Calculated properties

PET-MAD, anharmonic (SCPH), on a structure that the potential relaxed and DFT didn't gives Mg3SiTe (R3m) (temperature: 300) a lowest static phonon frequency in the supercell at room temperature (SCPH, machine-learned potential) of 29 cm-1, a static-limit frequency of the lowest-lying mode that doubles the unit cell, from SCPH at room temperature with a machine-learned force field of 29 cm-1, a static-limit frequency of the softest q = 0 optical phonon (if polar) at room temperature from SCPH with a machine-learned force field of 72 cm-1, an anharmonicity measure σ including zero-point motion at room temperature from SCPH with a machine-learned potential of 0.24, a F_vib(300 K, SCPH, MLIP) of -8.7 meV per atom and a SCPH stabilisation temperature with a machine-learned force field of 0.0 K.
PET-OMAD, anharmonic (SCPH), on a structure that the potential relaxed and DFT didn't gives Si (Fd-3m) (temperature: 300) a lowest static phonon frequency in the supercell at room temperature (SCPH, machine-learned potential) of 78 cm-1, a static-limit frequency of the lowest-lying mode that doubles the unit cell, from SCPH at room temperature with a machine-learned force field of 95 cm-1, an anharmonicity measure σ including zero-point motion at room temperature from SCPH with a machine-learned potential of 0.17, a F_vib(300 K, SCPH, MLIP) of 31.5 meV per atom, a SCPH stabilisation temperature with a machine-learned force field of 0.0 K and an anharmonicity score at room temperature for classical nuclei from SCPH with an ML potential of 0.16.
PET-MAD, anharmonic (SCPH), on a structure that the potential relaxed and DFT didn't predicts that cubic calcium zirconium hexafluoride (temperature: 300) has a lowest static phonon frequency in the supercell at room temperature (SCPH, machine-learned potential) of 25 cm-1, a static-limit frequency of the lowest-lying mode that doubles the unit cell, from SCPH at room temperature with a machine-learned force field of 25 cm-1, an anharmonicity measure σ^A at room temperature (SCPH, MLIP) of 0.30, a F_vib(300 K, SCPH, MLIP) of -0.2 meV per atom and a SCPH stabilisation temperature with a machine-learned force field of 0.0 K.
PET-OMAD, anharmonic (SCPH) (on a structure that the potential relaxed and DFT didn't) predicts that Na3KCs2As2 (R-3m) (temperature: 300) has a lowest static phonon frequency in the supercell at room temperature (SCPH, machine-learned potential) of -18 cm-1, a static-limit frequency of the lowest-lying mode that doubles the unit cell, from SCPH at room temperature with a machine-learned force field of -18 cm-1, a static-limit frequency of the softest q = 0 optical phonon (if polar) at room temperature from SCPH with a machine-learned force field of 27 cm-1 and an anharmonicity measure σ^A at room temperature (SCPH, MLIP) of 0.51.
PET-OMAD, anharmonic (SCPH) (on a structure that the potential relaxed and DFT didn't) gives caesium platinide (Cs2Pt) (P6_3/mmc) (temperature: 300) a lowest static phonon frequency in the supercell at room temperature (SCPH, machine-learned potential) of -11 cm-1, a static-limit frequency of the lowest-lying mode that doubles the unit cell, from SCPH at room temperature with a machine-learned force field of -10 cm-1 and an anharmonicity measure σ^A at room temperature (SCPH, MLIP) of 0.64.
PET-OMAD, anharmonic (SCPH) (on a structure that the potential relaxed and DFT didn't) gives AgCs2F3 (Immm) (temperature: 300) a lowest static phonon frequency in the supercell at room temperature (SCPH, machine-learned potential) of 8 cm-1, a static-limit frequency of the lowest-lying mode that doubles the unit cell, from SCPH at room temperature with a machine-learned force field of 8 cm-1, an anharmonicity measure σ^A at room temperature (SCPH, MLIP) of 0.46, a F_vib(300 K, SCPH, MLIP) of -58.6 meV per atom and a SCPH stabilisation temperature with a machine-learned force field of 0.0 K.
PET-MAD, anharmonic (SCPH), on a structure that the potential relaxed and DFT didn't gives Ga2Zn2La (I4/mmm) (temperature: 300) a lowest static phonon frequency in the supercell at room temperature (SCPH, machine-learned potential) of 39 cm-1, a static-limit frequency of the lowest-lying mode that doubles the unit cell, from SCPH at room temperature with a machine-learned force field of 46 cm-1, an anharmonicity measure σ including zero-point motion at room temperature from SCPH with a machine-learned potential of 0.27, a F_vib(300 K, SCPH, MLIP) of -45.0 meV per atom, a SCPH stabilisation temperature with a machine-learned force field of 0.0 K and an anharmonicity score at room temperature for classical nuclei from SCPH with an ML potential of 0.27.
PET-OMAD, anharmonic (SCPH) (on a structure that the potential relaxed and DFT didn't) predicts that YLiSe2 (R-3m) (temperature: 300) has a lowest static phonon frequency in the supercell at room temperature (SCPH, machine-learned potential) of 22 cm-1, a static-limit frequency of the lowest-lying mode that doubles the unit cell, from SCPH at room temperature with a machine-learned force field of 32 cm-1, an anharmonicity measure σ^A at room temperature (SCPH, MLIP) of 0.26, a F_vib(300 K, SCPH, MLIP) of -28.5 meV per atom and a SCPH stabilisation temperature with a machine-learned force field of 0.0 K.
PET-OMat, anharmonic (SCPH) (on a structure that the potential relaxed and DFT didn't) predicts that InTlCl2 (Fm-3m) (temperature: 300) has a lowest static phonon frequency in the supercell at room temperature (SCPH, machine-learned potential) of -11 cm-1, a static-limit frequency of the lowest-lying mode that doubles the unit cell, from SCPH at room temperature with a machine-learned force field of -11 cm-1, a static-limit frequency of the softest q = 0 optical phonon (if polar) at room temperature from SCPH with a machine-learned force field of 14 cm-1 and an anharmonicity measure σ^A at room temperature (SCPH, MLIP) of 0.77.
PET-OMAD, anharmonic (SCPH) (on a structure that the potential relaxed and DFT didn't) predicts that cubic trisodium bismuthide (temperature: 300) has a lowest static phonon frequency in the supercell at room temperature (SCPH, machine-learned potential) of 19 cm-1, a static-limit frequency of the lowest-lying mode that doubles the unit cell, from SCPH at room temperature with a machine-learned force field of 26 cm-1, a static-limit frequency of the softest q = 0 optical phonon (if polar) at room temperature from SCPH with a machine-learned force field of 74 cm-1, an anharmonicity measure σ^A at room temperature (SCPH, MLIP) of 0.36, a F_vib(300 K, SCPH, MLIP) of -63.2 meV per atom and a SCPH stabilisation temperature with a machine-learned force field of 0.0 K.
PET-MAD, anharmonic (SCPH) (on a structure that the potential relaxed and DFT didn't) predicts that CsRbNa2O4 (P-3m1) (temperature: 300) has a lowest static phonon frequency in the supercell at room temperature (SCPH, machine-learned potential) of 31 cm-1, a static-limit frequency of the lowest-lying mode that doubles the unit cell, from SCPH at room temperature with a machine-learned force field of 31 cm-1, a static-limit frequency of the softest q = 0 optical phonon (if polar) at room temperature from SCPH with a machine-learned force field of 51 cm-1, an anharmonicity measure σ^A at room temperature (SCPH, MLIP) of 0.33, a F_vib(300 K, SCPH, MLIP) of -4.5 meV per atom and a SCPH stabilisation temperature with a machine-learned force field of 0.0 K.
PET-OMAD, anharmonic (SCPH) (on a structure that the potential relaxed and DFT didn't) gives SnBaK2Te4 (I-42m) (temperature: 300) a lowest static phonon frequency in the supercell at room temperature (SCPH, machine-learned potential) of 11 cm-1, a static-limit frequency of the lowest-lying mode that doubles the unit cell, from SCPH at room temperature with a machine-learned force field of 14 cm-1, an anharmonicity measure σ^A at room temperature (SCPH, MLIP) of 0.28, a F_vib(300 K, SCPH, MLIP) of -76.5 meV per atom and a SCPH stabilisation temperature with a machine-learned force field of 0.0 K.
PET-OMAD, anharmonic (SCPH) (on a structure that the potential relaxed and DFT didn't) gives LiGe2SbTe4 (Cm) (temperature: 300) a lowest static phonon frequency in the supercell at room temperature (SCPH, machine-learned potential) of 20 cm-1, a static-limit frequency of the lowest-lying mode that doubles the unit cell, from SCPH at room temperature with a machine-learned force field of 29 cm-1, a static-limit frequency of the softest q = 0 optical phonon (if polar) at room temperature from SCPH with a machine-learned force field of 37 cm-1, an anharmonicity measure σ^A at room temperature (SCPH, MLIP) of 0.38, a F_vib(300 K, SCPH, MLIP) of -58.4 meV per atom and a SCPH stabilisation temperature with a machine-learned force field of 0.0 K.
PET-OMAD, anharmonic (SCPH) (on a structure that the potential relaxed and DFT didn't) predicts that CaLiI3 (R-3c) (temperature: 300) has a lowest static phonon frequency in the supercell at room temperature (SCPH, machine-learned potential) of -43 cm-1, a static-limit frequency of the lowest-lying mode that doubles the unit cell, from SCPH at room temperature with a machine-learned force field of -30 cm-1 and an anharmonicity measure σ^A at room temperature (SCPH, MLIP) of 0.58.
PET-OMAD, anharmonic (SCPH), on a structure that the potential relaxed and DFT didn't predicts that Hf3PdPt2Sn3 (P3m1) (temperature: 300) has a lowest static phonon frequency in the supercell at room temperature (SCPH, machine-learned potential) of 30 cm-1, a static-limit frequency of the lowest-lying mode that doubles the unit cell, from SCPH at room temperature with a machine-learned force field of 30 cm-1, a static-limit frequency of the softest q = 0 optical phonon (if polar) at room temperature from SCPH with a machine-learned force field of 58 cm-1, an anharmonicity measure σ^A at room temperature (SCPH, MLIP) of 0.15, a F_vib(300 K, SCPH, MLIP) of -37.0 meV per atom and a SCPH stabilisation temperature with a machine-learned force field of 0.0 K.
PET-MAD, anharmonic (SCPH), on a structure that the potential relaxed and DFT didn't gives W3HfO8 (P3m1) (temperature: 300) a lowest static phonon frequency in the supercell at room temperature (SCPH, machine-learned potential) of 54 cm-1, a static-limit frequency of the lowest-lying mode that doubles the unit cell, from SCPH at room temperature with a machine-learned force field of 63 cm-1, a static-limit frequency of the softest q = 0 optical phonon (if polar) at room temperature from SCPH with a machine-learned force field of 123 cm-1, an anharmonicity measure σ^A at room temperature (SCPH, MLIP) of 0.19, a F_vib(300 K, SCPH, MLIP) of 46.9 meV per atom and a SCPH stabilisation temperature with a machine-learned force field of 0.0 K.
PET-OMAD, anharmonic (SCPH) (on a structure that the potential relaxed and DFT didn't) predicts that ordered Na2.5Li0.5Bi (Pmm2) (temperature: 300) has a lowest static phonon frequency in the supercell at room temperature (SCPH, machine-learned potential) of -42 cm-1, a static-limit frequency of the lowest-lying mode that doubles the unit cell, from SCPH at room temperature with a machine-learned force field of -42 cm-1, a static-limit frequency of the softest q = 0 optical phonon (if polar) at room temperature from SCPH with a machine-learned force field of 48 cm-1 and an anharmonicity measure σ^A at room temperature (SCPH, MLIP) of 0.45.
PET-MAD, anharmonic (SCPH), on a structure that the potential relaxed and DFT didn't gives NaAlSiO4 (I-4) (temperature: 300) a lowest static phonon frequency in the supercell at room temperature (SCPH, machine-learned potential) of 46 cm-1, a static-limit frequency of the lowest-lying mode that doubles the unit cell, from SCPH at room temperature with a machine-learned force field of 46 cm-1, a static-limit frequency of the softest q = 0 optical phonon (if polar) at room temperature from SCPH with a machine-learned force field of 127 cm-1, an anharmonicity measure σ^A at room temperature (SCPH, MLIP) of 0.21, a F_vib(300 K, SCPH, MLIP) of 62.9 meV per atom and a SCPH stabilisation temperature with a machine-learned force field of 0.0 K.
PET-MAD, anharmonic (SCPH), on a structure that the potential relaxed and DFT didn't gives MgThSbN (P4/nmm) (temperature: 300) a lowest static phonon frequency in the supercell at room temperature (SCPH, machine-learned potential) of 24 cm-1, a static-limit frequency of the lowest-lying mode that doubles the unit cell, from SCPH at room temperature with a machine-learned force field of 24 cm-1, a static-limit frequency of the softest q = 0 optical phonon (if polar) at room temperature from SCPH with a machine-learned force field of 45 cm-1, an anharmonicity measure σ^A at room temperature (SCPH, MLIP) of 0.24, a F_vib(300 K, SCPH, MLIP) of -13.9 meV per atom and a SCPH stabilisation temperature with a machine-learned force field of 0.0 K.